Computed values

harmonic transition-state theory on RPBE//rev-vdW-DF2 predicts that decomposition of adsorbed SiI2CH2CHCH2 to adsorbed CH2CHCH2 and adsorbed SiI2 on Co/Si-terminated CoSi(100) (remark: a pose with a barely broken bond is lower; close to its periodic image, so may depend on the cell's size) has a log10 kf(200 °C) in s⁻¹ of 4.7, a log10 kf(300 °C) in s⁻¹ of 6.1 and a log10 kf(400 °C) in s⁻¹ of 7.1.